Simulation summary

As measured, CdTe0.5Se0.5 (alloy, wurtzite, P63mc) has a zone-centre LO phonon of 194 cm⁻¹ (single crystal, 300 K, CdSe-like mode, average of A1 and E1, far-infrared reflectivity). According to r²SCAN and r²SCAN+rVV10, ordered CdTe0.5Se0.5 (I-42d) has a highest infrared-active longitudinal optical mode frequency of 197 cm⁻¹. At the r²SCAN with spin–orbit coupling level, holes in CoSc7Cl12 (R-3) (remark: The undoped crystal's own electrons and holes change the coefficient by 10 μV/K or more up to 10¹⁹ per cm³ at 300 K, up to 10²¹ at 600 K and up to 10²¹ at 900 K, and the second set's often at heavier doping and lower temperature too. Those values hang on the gap, and on giving electrons and holes the same relaxation time. r2SCAN usually makes a gap too narrow. HSE06 gives these bands a gap of 0.65 eV) shows a 900 K Seebeck coefficient when doped to 1e+18 carriers per cubic centimeter of 162 μV/K, a 900 K Seebeck coefficient when doped to 1e+19 carriers per cubic centimeter of 162 μV/K, a 900 K Seebeck coefficient when doped to 1e+20 carriers per cubic centimeter of 164 μV/K and a 900 K Seebeck coefficient when doped to 1e+21 carriers per cubic centimeter of 155 μV/K. According to r²SCAN+U, Ta2NiBa3O9 (P-3m1) (at 300 K) has a size of cubic forces relative to harmonic forces in per cent for classical thermal motion of 14, a percent of heat-carrying phonon scattering due to four-phonon processes of 6 and a 100 × κC/(κP + κC) of 6. According to r²SCAN+U+rVV10 and HSE06, Ni(NO3)2·2H2O (P21/c) has a frequency ω of the strongest infrared-active mode of 1280 cm⁻¹, an IIR of the strongest band of 2072 km/mol, a total infrared absorption intensity of 9247 km/mol and a highest infrared-active longitudinal optical mode frequency of 3681 cm⁻¹.